Calculated properties

[HSE06 hybrid DFT] alpha-Al2O3 (R-3c), Ca–F defect pair (Ca_Al–F_O), charge -1, spin 1/2, about C1 symmetry, nucleus: O with 4 Al at 1.86 to 2.02 Å, 2.02 Å from the atom with the most spin (remark: this charge is never the stable one): PAW-sphere p spin population of the atom = 0.020 electrons
[HSE06 hybrid DFT] m-ZrO2, Si–O defect pair (Si_Zr–O_i), charge +1, spin 1/2, about C1 symmetry, nucleus: O with 1 Si at 1.78 Å and 2 Zr at 2.10 to 2.22 Å, 2.3 Å from the atom with the most spin: PAW-sphere p spin population of the atom = 0.065 electrons
[HSE06 hybrid DFT] aluminum nitride AlN, Sc–Zr defect pair (Sc_Al–Zr_Al), charge -1, spin 1, about Cs symmetry, nucleus: N with 3 Al at 1.87 to 1.89 Å, 1 Sc at 2.13 Å and 1 Zr at 2.71 Å, 2.71 Å from the atom with the most spin: PAW-sphere p spin population of the atom = 0.002 electrons
[HSE06 hybrid DFT] polar orthorhombic HfO2 (Pca21), Mg–N defect pair (Mg_Hf–N_O), charge +2, spin 1/2, on the O site with 3 Hf at a mean 2.10 Å, about C1 symmetry, nucleus: O with 1 N at 1.36 Å, 2 Hf at 2.24 to 2.39 Å and 1 Mg at 2.36 Å, 1.36 Å from the atom with the most spin (remark: the electron may be partly the host's own): PAW-sphere p spin population of the atom = 0.096 electrons